GW (G0W0@r2SCAN) predicts that Ca2MgZnAs2Se (R3m) (start: r²SCAN) has a calculated electronic band gap of 2.25 eV.
DFT (r2SCAN) predicts that Ba2MgO2F2 (I4/mmm) has an E_f of -3.25 eV/atom.